Crystal & Symmetry & Case & Functional & Result \\
\hline
orthorhombic titanium monosilicide & Pnma & manganese diffusing by the vacancy mechanism, on Ti's site, paired with a vacancy of Ti, axes b < c < a & r²SCAN & net Bader charge of the Mn atom in the transition state 0.54 e; transition-state manganese magnetic moment 3.16 Bohr magnetons; relaxation volume at the saddle point 2.1 Å3; shortest Mn–Si separation in the transition-state geometry 2.52 Å; shortest Mn–Ti separation in the transition-state geometry 3.17 Å \\
orthorhombic nickel monosilicide & Pnma & added Mn atom, having taken the site of one Ni, which it pushed off & r²SCAN & Mn Bader charge 0.14 e; magnetic moment on the Mn atom 1.57 Bohr magnetons; relaxation volume 14.4 Å3; shortest manganese-silicon distance 2.31 Å; shortest manganese-nickel distance 2.48 Å \\